Relaxed structures from a DFT study of these cases, among others:
- the reaction O(surface) + H2S(g) → S(surface) + H2O(g) on initially bare rutile SnO2(110), after replacing 0.8 O per nm² by S
- the reaction O(surface) + 1/2 S2(g) → S(surface) + 1/2 O2(g) on initially bare rutile SnO2(110), after replacing 0.8 O per nm² by S
- the reaction O(surface) + H2S(g) → S(surface) + H2O(g) on initially bare rutile SnO2(110), after replacing 1.6 O per nm² by S
- the reaction O(surface) + 1/2 S2(g) → S(surface) + 1/2 O2(g) on initially bare rutile SnO2(110), after replacing 1.6 O per nm² by S
- the reaction O(surface) + H2S(g) → S(surface) + H2O(g) on initially bare rutile SnO2(110), after replacing 2.3 O per nm² by S
- the reaction O(surface) + 1/2 S2(g) → S(surface) + 1/2 O2(g) on initially bare rutile SnO2(110), after replacing 2.3 O per nm² by S
- the reaction O(surface) + H2S(g) → S(surface) + H2O(g) on initially bare rutile SnO2(110), after replacing 3.1 O per nm² by S
- the reaction O(surface) + 1/2 S2(g) → S(surface) + 1/2 O2(g) on initially bare rutile SnO2(110), after replacing 3.1 O per nm² by S

They can include metastable forms and reference structures, such as a clean host or a free molecule. Learned potentials proposed many of the starting structures, and made any amorphous part.

The surface at one coverage (O95SSn48), relaxed in r2SCAN+rVV10 with the first 72 atoms held:
144
Lattice="11.7086 0 0 4.0184 10.9974 0 0 0 32" pbc="T T F"
O 7.163 0.916 2
O 9.784 2.749 2
O 12.405 4.582 2
O 3.318 6.415 2
O 5.939 8.248 2
O 8.56 10.081 2
Sn 5.852 0 3.164
Sn 8.473 1.833 3.164
Sn 11.095 3.666 3.164
Sn 13.716 5.498 3.164
Sn 4.628 7.331 3.164
Sn 7.25 9.164 3.164
O 9.682 0.104 3.285
O 4.644 1.728 3.286
O 12.303 1.937 3.285
O 7.265 3.561 3.286
O 3.216 3.77 3.285
O 9.886 5.394 3.286
O 5.837 5.603 3.285
O 12.507 7.226 3.286
O 8.458 7.436 3.285
O 3.42 9.059 3.286
O 11.079 9.269 3.285
O 6.041 10.892 3.286
Sn 11.706 0 3.57
Sn 2.619 1.833 3.57
Sn 5.24 3.666 3.57
Sn 7.861 5.498 3.57
Sn 10.482 7.331 3.57
Sn 13.104 9.164 3.57
O 7.163 0.916 4.616
O 9.784 2.749 4.616
O 12.405 4.582 4.616
O 3.318 6.415 4.616
O 5.939 8.248 4.616
O 8.56 10.08 4.616
O 11.706 0 5.556
O 2.619 1.833 5.556
O 5.24 3.666 5.556
O 7.861 5.499 5.556
O 10.482 7.332 5.556
O 13.103 9.165 5.556
Sn 7.163 0.916 6.634
Sn 9.784 2.749 6.634
Sn 12.405 4.582 6.634
Sn 3.317 6.415 6.634
Sn 5.939 8.248 6.634
Sn 8.56 10.081 6.634
O 9.226 0.756 6.745
O 5.099 1.077 6.744
O 11.847 2.589 6.745
O 7.72 2.91 6.744
O 2.76 4.421 6.745
O 10.341 4.743 6.744
O 5.381 6.254 6.745
O 12.962 6.576 6.744
O 8.002 8.087 6.745
O 3.875 8.409 6.744
O 10.623 9.92 6.745
O 6.496 10.242 6.744
Sn 1.308 0.916 6.898
Sn 3.929 2.749 6.898
Sn 6.551 4.582 6.898
Sn 9.172 6.415 6.898
Sn 11.793 8.248 6.898
Sn 14.414 10.081 6.898
O 11.706 0 8.166
O 2.619 1.833 8.166
O 5.24 3.666 8.166
O 7.861 5.498 8.166
O 10.482 7.331 8.166
O 13.104 9.164 8.166
O 7.164 0.914 8.718
O 9.784 2.744 8.716
O 12.404 4.589 8.716
O 3.315 6.419 8.718
O 5.933 8.251 8.716
O 8.564 10.079 8.716
Sn 5.853 0.001 9.988
Sn 8.472 1.833 9.988
Sn 11.094 3.666 9.981
Sn 13.716 5.5 9.988
Sn 4.627 7.331 9.988
Sn 7.249 9.165 9.981
O 4.683 1.673 10.137
O 12.264 1.994 10.136
O 7.303 3.505 10.137
O 3.177 3.827 10.135
O 9.924 5.339 10.138
O 5.797 5.659 10.135
O 8.418 7.492 10.136
O 6.08 10.838 10.138
Sn 11.707 0.001 10.249
O 9.64 0.157 10.156
Sn 2.619 1.834 10.247
Sn 5.24 3.666 10.25
Sn 7.86 5.498 10.247
O 12.548 7.176 10.158
Sn 10.481 7.332 10.249
O 3.454 9.004 10.158
O 11.044 9.326 10.156
Sn 13.103 9.165 10.279
O 7.16 0.92 11.327
O 9.783 2.755 11.319
O 12.406 4.576 11.319
O 3.32 6.411 11.327
O 5.944 8.244 11.319
O 8.555 10.084 11.319
O 0.009 0.011 12.265
O 2.629 1.844 12.263
O 5.239 3.668 12.268
O 7.847 5.493 12.263
O 10.468 7.325 12.265
O 13.102 9.167 12.333
Sn 7.168 0.909 13.313
Sn 9.782 2.757 13.304
Sn 12.405 4.576 13.303
Sn 3.311 6.425 13.314
Sn 5.944 8.245 13.303
Sn 8.553 10.085 13.304
O 9.201 0.819 13.557
O 5.144 1.023 13.598
O 11.812 2.648 13.585
O 7.755 2.849 13.598
O 2.723 4.485 13.603
O 10.374 4.686 13.581
O 5.334 6.311 13.603
O 12.985 6.514 13.552
O 7.959 8.141 13.585
O 3.925 8.366 13.552
O 10.572 9.965 13.557
O 6.538 10.19 13.581
Sn 1.339 0.939 13.711
Sn 3.94 2.758 13.723
Sn 6.538 4.575 13.723
Sn 9.14 6.394 13.711
Sn 11.743 8.214 13.729
Sn 14.463 10.116 13.729
O 0.052 0.038 14.886
O 2.638 1.846 14.887
O 5.24 3.665 14.895
O 7.842 5.485 14.887
O 10.428 7.293 14.886
S 13.105 9.162 15.474

The surface at one coverage (O94S2Sn48), relaxed in r2SCAN+rVV10 with the first 72 atoms held:
144
Lattice="11.7086 0 0 4.0184 10.9974 0 0 0 32" pbc="T T F"
O 7.163 0.916 2
O 9.784 2.749 2
O 12.405 4.582 2
O 3.318 6.415 2
O 5.939 8.248 2
O 8.56 10.081 2
Sn 5.852 0 3.164
Sn 8.473 1.833 3.164
Sn 11.095 3.666 3.164
Sn 13.716 5.498 3.164
Sn 4.628 7.331 3.164
Sn 7.25 9.164 3.164
O 9.682 0.104 3.285
O 4.644 1.728 3.286
O 12.303 1.937 3.285
O 7.265 3.561 3.286
O 3.216 3.77 3.285
O 9.886 5.394 3.286
O 5.837 5.603 3.285
O 12.507 7.226 3.286
O 8.458 7.436 3.285
O 3.42 9.059 3.286
O 11.079 9.269 3.285
O 6.041 10.892 3.286
Sn 11.706 0 3.57
Sn 2.619 1.833 3.57
Sn 5.24 3.666 3.57
Sn 7.861 5.498 3.57
Sn 10.482 7.331 3.57
Sn 13.104 9.164 3.57
O 7.163 0.916 4.616
O 9.784 2.749 4.616
O 12.405 4.582 4.616
O 3.318 6.415 4.616
O 5.939 8.248 4.616
O 8.56 10.08 4.616
O 11.706 0 5.556
O 2.619 1.833 5.556
O 5.24 3.666 5.556
O 7.861 5.499 5.556
O 10.482 7.332 5.556
O 13.103 9.165 5.556
Sn 7.163 0.916 6.634
Sn 9.784 2.749 6.634
Sn 12.405 4.582 6.634
Sn 3.317 6.415 6.634
Sn 5.939 8.248 6.634
Sn 8.56 10.081 6.634
O 9.226 0.756 6.745
O 5.099 1.077 6.744
O 11.847 2.589 6.745
O 7.72 2.91 6.744
O 2.76 4.421 6.745
O 10.341 4.743 6.744
O 5.381 6.254 6.745
O 12.962 6.576 6.744
O 8.002 8.087 6.745
O 3.875 8.409 6.744
O 10.623 9.92 6.745
O 6.496 10.242 6.744
Sn 1.308 0.916 6.898
Sn 3.929 2.749 6.898
Sn 6.551 4.582 6.898
Sn 9.172 6.415 6.898
Sn 11.793 8.248 6.898
Sn 14.414 10.081 6.898
O 11.706 0 8.166
O 2.619 1.833 8.166
O 5.24 3.666 8.166
O 7.861 5.498 8.166
O 10.482 7.331 8.166
O 13.104 9.164 8.166
O 7.158 0.914 8.714
O 9.787 2.753 8.714
O 12.405 4.583 8.718
O 3.313 6.413 8.714
O 5.943 8.252 8.714
O 8.559 10.082 8.718
Sn 8.473 1.833 9.974
Sn 11.096 3.667 9.987
Sn 13.713 5.498 9.987
Sn 4.628 7.332 9.974
Sn 7.251 9.166 9.987
Sn 9.868 10.996 9.987
O 9.643 0.16 10.133
O 7.303 3.506 10.135
O 5.798 5.659 10.133
O 3.458 9.005 10.135
Sn 11.706 0 10.245
O 4.677 1.671 10.153
O 12.27 1.995 10.152
Sn 5.24 3.666 10.245
O 3.173 3.821 10.152
O 9.928 5.343 10.153
Sn 7.861 5.499 10.245
O 12.54 7.17 10.153
O 8.424 7.494 10.152
Sn 13.103 9.165 10.245
O 11.037 9.32 10.152
O 6.083 10.842 10.153
Sn 2.619 1.833 10.276
Sn 10.482 7.332 10.276
O 7.166 0.918 11.309
O 9.781 2.747 11.309
O 12.405 4.582 11.325
O 3.321 6.417 11.309
O 5.936 8.245 11.309
O 8.56 10.081 11.325
O 11.706 0.002 12.261
O 2.618 1.834 12.332
O 5.238 3.667 12.261
O 7.861 5.501 12.261
O 10.481 7.333 12.332
O 13.102 9.166 12.261
Sn 7.167 0.92 13.293
Sn 9.779 2.747 13.293
Sn 12.404 4.583 13.312
Sn 3.322 6.419 13.293
Sn 5.934 8.245 13.293
Sn 8.559 10.082 13.312
O 9.187 0.812 13.569
O 5.146 1.027 13.557
O 11.8 2.64 13.561
O 7.758 2.855 13.567
O 2.728 4.484 13.561
O 10.372 4.682 13.557
O 5.342 6.31 13.569
O 13.009 6.526 13.557
O 7.955 8.139 13.561
O 3.913 8.354 13.567
O 10.591 9.983 13.561
O 6.527 10.181 13.557
Sn 1.273 0.893 13.735
Sn 3.964 2.774 13.735
Sn 6.55 4.583 13.696
Sn 9.137 6.391 13.735
Sn 11.827 8.273 13.735
Sn 14.414 10.081 13.696
O 5.275 3.69 14.887
O 7.826 5.474 14.887
O 13.139 9.189 14.887
O 15.69 10.972 14.887
S 2.62 1.831 15.489
S 10.483 7.33 15.489

The surface at one coverage (O93S3Sn48), relaxed in r2SCAN+rVV10 with the first 72 atoms held:
144
Lattice="11.7086 0 0 4.0184 10.9974 0 0 0 32" pbc="T T F"
O 7.163 0.916 2
O 9.784 2.749 2
O 12.405 4.582 2
O 3.318 6.415 2
O 5.939 8.248 2
O 8.56 10.081 2
Sn 5.852 0 3.164
Sn 8.473 1.833 3.164
Sn 11.095 3.666 3.164
Sn 13.716 5.498 3.164
Sn 4.628 7.331 3.164
Sn 7.25 9.164 3.164
O 9.682 0.104 3.285
O 4.644 1.728 3.286
O 12.303 1.937 3.285
O 7.265 3.561 3.286
O 3.216 3.77 3.285
O 9.886 5.394 3.286
O 5.837 5.603 3.285
O 12.507 7.226 3.286
O 8.458 7.436 3.285
O 3.42 9.059 3.286
O 11.079 9.269 3.285
O 6.041 10.892 3.286
Sn 11.706 0 3.57
Sn 2.619 1.833 3.57
Sn 5.24 3.666 3.57
Sn 7.861 5.498 3.57
Sn 10.482 7.331 3.57
Sn 13.104 9.164 3.57
O 7.163 0.916 4.616
O 9.784 2.749 4.616
O 12.405 4.582 4.616
O 3.318 6.415 4.616
O 5.939 8.248 4.616
O 8.56 10.08 4.616
O 11.706 0 5.556
O 2.619 1.833 5.556
O 5.24 3.666 5.556
O 7.861 5.499 5.556
O 10.482 7.332 5.556
O 13.103 9.165 5.556
Sn 7.163 0.916 6.634
Sn 9.784 2.749 6.634
Sn 12.405 4.582 6.634
Sn 3.317 6.415 6.634
Sn 5.939 8.248 6.634
Sn 8.56 10.081 6.634
O 9.226 0.756 6.745
O 5.099 1.077 6.744
O 11.847 2.589 6.745
O 7.72 2.91 6.744
O 2.76 4.421 6.745
O 10.341 4.743 6.744
O 5.381 6.254 6.745
O 12.962 6.576 6.744
O 8.002 8.087 6.745
O 3.875 8.409 6.744
O 10.623 9.92 6.745
O 6.496 10.242 6.744
Sn 1.308 0.916 6.898
Sn 3.929 2.749 6.898
Sn 6.551 4.582 6.898
Sn 9.172 6.415 6.898
Sn 11.793 8.248 6.898
Sn 14.414 10.081 6.898
O 11.706 0 8.166
O 2.619 1.833 8.166
O 5.24 3.666 8.166
O 7.861 5.498 8.166
O 10.482 7.331 8.166
O 13.104 9.164 8.166
O 7.158 0.922 8.713
O 9.787 2.745 8.713
O 12.401 4.588 8.713
O 3.32 6.411 8.713
O 5.935 8.254 8.713
O 8.563 10.077 8.713
Sn 5.852 0 9.981
Sn 8.473 1.833 9.981
Sn 11.094 3.666 9.981
Sn 13.715 5.499 9.981
Sn 4.628 7.332 9.981
Sn 7.249 9.165 9.981
O 9.641 0.156 10.148
O 4.677 1.673 10.15
O 12.269 1.994 10.148
O 7.305 3.51 10.15
O 3.175 3.822 10.148
O 9.92 5.338 10.15
O 5.802 5.659 10.148
O 12.547 7.176 10.15
O 8.417 7.488 10.148
O 3.453 9.004 10.15
O 11.045 9.325 10.148
O 6.081 10.842 10.15
Sn 11.706 0 10.247
Sn 5.24 3.666 10.247
Sn 10.482 7.332 10.247
Sn 2.619 1.833 10.266
Sn 7.861 5.499 10.266
Sn 13.103 9.165 10.266
O 7.166 0.911 11.308
O 9.781 2.753 11.308
O 12.409 4.577 11.308
O 3.315 6.419 11.308
O 5.942 8.243 11.308
O 8.557 10.085 11.308
O 11.704 0.003 12.263
O 2.617 1.835 12.319
O 5.238 3.668 12.263
O 7.859 5.501 12.319
O 10.48 7.334 12.263
O 13.102 9.167 12.319
Sn 7.172 0.902 13.292
Sn 9.773 2.765 13.292
Sn 12.415 4.568 13.292
Sn 3.307 6.431 13.292
Sn 5.948 8.234 13.292
Sn 8.549 10.097 13.292
O 9.198 0.821 13.547
O 5.149 1.03 13.541
O 11.796 2.638 13.547
O 7.747 2.847 13.541
O 2.732 4.487 13.547
O 10.391 4.696 13.541
O 5.33 6.304 13.547
O 12.989 6.513 13.541
O 7.974 8.152 13.547
O 3.925 8.362 13.541
O 10.572 9.969 13.547
O 6.523 10.179 13.541
Sn 1.285 0.901 13.722
Sn 3.952 2.766 13.722
Sn 6.527 4.567 13.722
Sn 9.194 6.432 13.722
Sn 11.769 8.233 13.722
Sn 14.436 10.098 13.722
O 11.707 -0.001 14.893
O 5.24 3.665 14.893
O 10.483 7.331 14.893
S 2.621 1.83 15.483
S 7.863 5.496 15.483
S 13.105 9.162 15.483

The surface at one coverage (O92S4Sn48), relaxed in r2SCAN+rVV10 with the first 72 atoms held:
144
Lattice="11.7086 0 0 4.0184 10.9974 0 0 0 32" pbc="T T F"
O 7.163 0.916 2
O 9.784 2.749 2
O 12.405 4.582 2
O 3.318 6.415 2
O 5.939 8.248 2
O 8.56 10.081 2
Sn 5.852 0 3.164
Sn 8.473 1.833 3.164
Sn 11.095 3.666 3.164
Sn 13.716 5.498 3.164
Sn 4.628 7.331 3.164
Sn 7.25 9.164 3.164
O 9.682 0.104 3.285
O 4.644 1.728 3.286
O 12.303 1.937 3.285
O 7.265 3.561 3.286
O 3.216 3.77 3.285
O 9.886 5.394 3.286
O 5.837 5.603 3.285
O 12.507 7.226 3.286
O 8.458 7.436 3.285
O 3.42 9.059 3.286
O 11.079 9.269 3.285
O 6.041 10.892 3.286
Sn 11.706 0 3.57
Sn 2.619 1.833 3.57
Sn 5.24 3.666 3.57
Sn 7.861 5.498 3.57
Sn 10.482 7.331 3.57
Sn 13.104 9.164 3.57
O 7.163 0.916 4.616
O 9.784 2.749 4.616
O 12.405 4.582 4.616
O 3.318 6.415 4.616
O 5.939 8.248 4.616
O 8.56 10.08 4.616
O 11.706 0 5.556
O 2.619 1.833 5.556
O 5.24 3.666 5.556
O 7.861 5.499 5.556
O 10.482 7.332 5.556
O 13.103 9.165 5.556
Sn 7.163 0.916 6.634
Sn 9.784 2.749 6.634
Sn 12.405 4.582 6.634
Sn 3.317 6.415 6.634
Sn 5.939 8.248 6.634
Sn 8.56 10.081 6.634
O 9.226 0.756 6.745
O 5.099 1.077 6.744
O 11.847 2.589 6.745
O 7.72 2.91 6.744
O 2.76 4.421 6.745
O 10.341 4.743 6.744
O 5.381 6.254 6.745
O 12.962 6.576 6.744
O 8.002 8.087 6.745
O 3.875 8.409 6.744
O 10.623 9.92 6.745
O 6.496 10.242 6.744
Sn 1.308 0.916 6.898
Sn 3.929 2.749 6.898
Sn 6.551 4.582 6.898
Sn 9.172 6.415 6.898
Sn 11.793 8.248 6.898
Sn 14.414 10.081 6.898
O 11.706 0 8.166
O 2.619 1.833 8.166
O 5.24 3.666 8.166
O 7.861 5.498 8.166
O 10.482 7.331 8.166
O 13.104 9.164 8.166
O 7.123 0.966 8.714
O 9.77 2.784 8.726
O 12.359 4.617 8.715
O 3.307 6.45 8.708
O 5.928 8.298 8.736
O 8.528 10.095 8.74
Sn 5.829 0 10.002
Sn 8.474 1.852 9.996
Sn 11.074 3.677 10.028
Sn 13.71 5.515 9.953
Sn 4.625 7.345 9.982
O 9.639 0.162 10.061
O 12.256 2.003 10.107
O 3.175 3.835 10.054
O 5.801 5.669 10.087
O 8.407 7.503 10.123
Sn 7.238 9.195 10.06
O 11.033 9.322 10.078
Sn 11.678 0.024 10.233
O 4.662 1.689 10.203
Sn 2.595 1.871 10.245
O 7.294 3.535 10.197
Sn 5.224 3.688 10.219
O 9.906 5.366 10.202
Sn 7.842 5.534 10.249
O 12.538 7.191 10.216
Sn 10.465 7.364 10.242
O 3.441 9.012 10.218
O 6.058 10.87 10.187
Sn 13.079 9.199 10.267
O 7.261 0.77 11.25
O 12.515 4.505 11.279
O 3.341 6.368 11.306
O 5.968 8.14 11.339
O 9.811 2.709 11.362
O 8.585 10.049 11.397
O 11.531 0.142 12.246
O 5.079 3.891 12.22
O 2.502 2.023 12.311
O 7.785 5.669 12.344
O 10.379 7.519 12.27
O 12.981 9.334 12.336
O 10.473 4.805 13.048
O 6.364 10.251 13.02
O 5.205 1.215 13.123
O 7.597 2.85 13.056
Sn 7.201 0.882 13.218
Sn 12.445 4.583 13.253
Sn 3.304 6.401 13.292
Sn 5.799 8.32 13.319
Sn 9.642 2.95 13.401
O 12.992 6.551 13.416
O 3.802 8.378 13.449
Sn 8.386 10.398 13.429
Sn 1.218 0.934 13.606
Sn 6.516 4.546 13.616
Sn 3.981 2.804 13.653
O 5.303 6.316 13.692
Sn 9.298 6.365 13.657
Sn 11.724 8.305 13.727
O 10.47 10.074 13.736
Sn 14.372 10.181 13.743
O 9.164 0.964 13.765
O 11.759 2.729 13.782
O 2.705 4.478 13.771
S 7.814 8.259 14.665
O 5.297 3.643 14.862
O 10.616 7.145 14.882
O 4.117 10.914 14.856
S 8.46 4.613 15.238
S 3.074 1.182 15.254
S 13.098 9.159 15.496

The surface at one coverage (O90S6Sn48), relaxed in r2SCAN+rVV10 with the first 72 atoms held:
144
Lattice="11.7086 0 0 4.0184 10.9974 0 0 0 32" pbc="T T F"
O 7.163 0.916 2
O 9.784 2.749 2
O 12.405 4.582 2
O 3.318 6.415 2
O 5.939 8.248 2
O 8.56 10.081 2
Sn 5.852 0 3.164
Sn 8.473 1.833 3.164
Sn 11.095 3.666 3.164
Sn 13.716 5.498 3.164
Sn 4.628 7.331 3.164
Sn 7.25 9.164 3.164
O 9.682 0.104 3.285
O 4.644 1.728 3.286
O 12.303 1.937 3.285
O 7.265 3.561 3.286
O 3.216 3.77 3.285
O 9.886 5.394 3.286
O 5.837 5.603 3.285
O 12.507 7.226 3.286
O 8.458 7.436 3.285
O 3.42 9.059 3.286
O 11.079 9.269 3.285
O 6.041 10.892 3.286
Sn 11.706 0 3.57
Sn 2.619 1.833 3.57
Sn 5.24 3.666 3.57
Sn 7.861 5.498 3.57
Sn 10.482 7.331 3.57
Sn 13.104 9.164 3.57
O 7.163 0.916 4.616
O 9.784 2.749 4.616
O 12.405 4.582 4.616
O 3.318 6.415 4.616
O 5.939 8.248 4.616
O 8.56 10.08 4.616
O 11.706 0 5.556
O 2.619 1.833 5.556
O 5.24 3.666 5.556
O 7.861 5.499 5.556
O 10.482 7.332 5.556
O 13.103 9.165 5.556
Sn 7.163 0.916 6.634
Sn 9.784 2.749 6.634
Sn 12.405 4.582 6.634
Sn 3.317 6.415 6.634
Sn 5.939 8.248 6.634
Sn 8.56 10.081 6.634
O 9.226 0.756 6.745
O 5.099 1.077 6.744
O 11.847 2.589 6.745
O 7.72 2.91 6.744
O 2.76 4.421 6.745
O 10.341 4.743 6.744
O 5.381 6.254 6.745
O 12.962 6.576 6.744
O 8.002 8.087 6.745
O 3.875 8.409 6.744
O 10.623 9.92 6.745
O 6.496 10.242 6.744
Sn 1.308 0.916 6.898
Sn 3.929 2.749 6.898
Sn 6.551 4.582 6.898
Sn 9.172 6.415 6.898
Sn 11.793 8.248 6.898
Sn 14.414 10.081 6.898
O 11.706 0 8.166
O 2.619 1.833 8.166
O 5.24 3.666 8.166
O 7.861 5.498 8.166
O 10.482 7.331 8.166
O 13.104 9.164 8.166
O 7.132 0.959 8.702
O 9.789 2.803 8.743
O 12.353 4.595 8.744
O 3.287 6.458 8.702
O 5.944 8.302 8.743
O 8.508 10.094 8.744
Sn 5.83 -0.001 9.977
Sn 8.482 1.853 9.976
Sn 13.693 5.498 9.977
Sn 4.637 7.352 9.976
O 9.658 0.169 10.053
Sn 11.08 3.687 10.106
O 3.163 3.815 10.053
O 5.813 5.668 10.053
Sn 7.235 9.185 10.106
O 11.026 9.313 10.053
Sn 11.683 0.029 10.243
O 4.668 1.693 10.208
Sn 2.6 1.865 10.243
O 12.259 2 10.154
O 7.289 3.526 10.209
Sn 5.216 3.701 10.216
O 9.9 5.373 10.19
Sn 7.838 5.527 10.243
O 12.531 7.192 10.209
Sn 10.463 7.363 10.243
O 8.414 7.499 10.154
O 3.444 9.025 10.209
Sn 13.079 9.199 10.216
O 6.055 10.872 10.19
O 7.263 0.774 11.223
O 3.417 6.273 11.223
O 9.803 2.647 11.383
O 12.494 4.53 11.383
O 5.957 8.146 11.383
O 8.649 10.029 11.384
O 5.042 3.949 12.223
O 12.906 9.448 12.223
O 11.575 0.157 12.327
O 2.517 2.009 12.327
O 7.73 5.656 12.327
O 10.38 7.508 12.327
O 10.325 4.765 12.878
O 6.48 10.264 12.878
O 5.231 1.224 13.103
O 7.537 2.836 13.105
O 13.095 6.723 13.104
O 3.692 8.335 13.105
Sn 7.212 0.846 13.187
Sn 3.367 6.345 13.187
Sn 9.533 2.951 13.407
Sn 12.301 4.888 13.408
Sn 5.688 8.449 13.407
Sn 8.456 10.387 13.408
Sn 1.369 0.829 13.633
Sn 3.95 2.837 13.635
Sn 6.461 4.593 13.636
Sn 9.233 6.328 13.633
Sn 11.813 8.336 13.636
Sn 14.325 10.092 13.636
O 9.152 0.908 13.769
O 2.643 4.544 13.769
O 5.307 6.406 13.769
O 10.506 10.043 13.769
S 11.725 2.765 14.621
S 7.879 8.264 14.621
O 5.213 3.704 14.863
O 13.076 9.203 14.864
S 3.237 1.119 15.257
S 8.318 4.676 15.258
S 11.099 6.618 15.257
S 4.473 10.176 15.258

The surface at one coverage (O87S9Sn48), relaxed in r2SCAN+rVV10 with the first 72 atoms held:
144
Lattice="11.7086 0 0 4.0184 10.9974 0 0 0 32" pbc="T T F"
O 7.163 0.916 2
O 9.784 2.749 2
O 12.405 4.582 2
O 3.318 6.415 2
O 5.939 8.248 2
O 8.56 10.081 2
Sn 5.852 0 3.164
Sn 8.473 1.833 3.164
Sn 11.095 3.666 3.164
Sn 13.716 5.498 3.164
Sn 4.628 7.331 3.164
Sn 7.25 9.164 3.164
O 9.682 0.104 3.285
O 4.644 1.728 3.286
O 12.303 1.937 3.285
O 7.265 3.561 3.286
O 3.216 3.77 3.285
O 9.886 5.394 3.286
O 5.837 5.603 3.285
O 12.507 7.226 3.286
O 8.458 7.436 3.285
O 3.42 9.059 3.286
O 11.079 9.269 3.285
O 6.041 10.892 3.286
Sn 11.706 0 3.57
Sn 2.619 1.833 3.57
Sn 5.24 3.666 3.57
Sn 7.861 5.498 3.57
Sn 10.482 7.331 3.57
Sn 13.104 9.164 3.57
O 7.163 0.916 4.616
O 9.784 2.749 4.616
O 12.405 4.582 4.616
O 3.318 6.415 4.616
O 5.939 8.248 4.616
O 8.56 10.08 4.616
O 11.706 0 5.556
O 2.619 1.833 5.556
O 5.24 3.666 5.556
O 7.861 5.499 5.556
O 10.482 7.332 5.556
O 13.103 9.165 5.556
Sn 7.163 0.916 6.634
Sn 9.784 2.749 6.634
Sn 12.405 4.582 6.634
Sn 3.317 6.415 6.634
Sn 5.939 8.248 6.634
Sn 8.56 10.081 6.634
O 9.226 0.756 6.745
O 5.099 1.077 6.744
O 11.847 2.589 6.745
O 7.72 2.91 6.744
O 2.76 4.421 6.745
O 10.341 4.743 6.744
O 5.381 6.254 6.745
O 12.962 6.576 6.744
O 8.002 8.087 6.745
O 3.875 8.409 6.744
O 10.623 9.92 6.745
O 6.496 10.242 6.744
Sn 1.308 0.916 6.898
Sn 3.929 2.749 6.898
Sn 6.551 4.582 6.898
Sn 9.172 6.415 6.898
Sn 11.793 8.248 6.898
Sn 14.414 10.081 6.898
O 11.706 0 8.166
O 2.619 1.833 8.166
O 5.24 3.666 8.166
O 7.861 5.498 8.166
O 10.482 7.331 8.166
O 13.104 9.164 8.166
O 7.177 0.967 8.738
O 12.378 4.615 8.715
O 3.317 6.456 8.739
O 5.891 8.258 8.735
O 8.532 10.121 8.695
O 9.743 2.757 8.753
Sn 5.866 0.016 9.964
Sn 11.073 3.665 9.999
Sn 2.015 5.508 9.988
Sn 7.232 9.158 9.969
Sn 8.467 1.852 10.114
O 12.259 1.979 10.071
O 3.188 3.819 10.076
O 5.791 5.656 10.136
Sn 4.612 7.345 10.091
O 8.417 7.478 10.057
O 11.062 9.326 10.054
Sn 11.693 0.031 10.246
O 9.648 0.164 10.168
O 4.663 1.688 10.202
Sn 2.594 1.861 10.238
O 7.283 3.539 10.162
Sn 5.22 3.687 10.228
O 9.911 5.363 10.19
Sn 7.841 5.53 10.23
O 12.531 7.184 10.207
Sn 10.462 7.365 10.229
O 3.439 9.04 10.168
Sn 13.086 9.187 10.237
O 6.069 10.855 10.207
O 8.675 9.923 11.203
O 12.516 4.415 11.257
O 7.184 0.804 11.362
O 9.891 2.685 11.406
O 3.342 6.308 11.367
O 6.042 8.162 11.354
O 2.399 2.095 12.299
O 5.093 3.833 12.304
O 7.735 5.697 12.306
O 10.29 7.647 12.266
O 12.983 9.326 12.319
O 11.632 0.2 12.351
O 7.666 2.943 12.781
O 3.873 8.432 12.796
O 4.898 1.019 13.028
O 10.412 4.95 12.961
O 12.779 6.57 13.039
O 6.63 10.335 12.984
Sn 12.413 4.63 13.217
Sn 8.609 10.02 13.164
Sn 6.892 1.13 13.384
Sn 9.569 3.126 13.421
Sn 3.08 6.641 13.395
Sn 5.838 8.501 13.379
Sn 3.867 2.795 13.631
Sn 6.596 4.504 13.592
Sn 9.166 6.505 13.617
Sn 11.734 8.311 13.645
Sn 14.497 9.985 13.615
Sn 1.421 0.85 13.676
O 2.705 4.615 13.718
O 7.874 8.211 13.729
O 10.536 10.091 13.725
S 9.041 0.844 14.577
S 11.69 2.812 14.622
S 5.272 6.398 14.609
S 5.835 2.791 15.202
S 8.455 4.723 15.209
S 13.695 8.262 15.222
S 4.704 10.066 15.235
S 10.449 7.396 15.436
S 2.812 1.671 15.457
